Calculated properties

With rev-vdW-DF2, we obtain for the reaction Ti(CH3)Cl3* + Si* → Ti(CH3)Cl2* + SiCl* on Si-terminated C54-TiSi2(111) (remark: the barrier may be too low, as DFT didn't follow the whole path) a Ti-Cl bond length in the transition state (breaking bond) of 3.20 Å, a Cl-Si separation at the saddle point for the nascent bond of 2.16 Å, a transition-state imaginary-mode wavenumber with immobile slab atoms, sign dropped of 56 1/cm, a net QTAIM charge on the adsorbate in the transition state of -0.85 e and a ZPVE correction to the forward barrier height of -0.02 eV.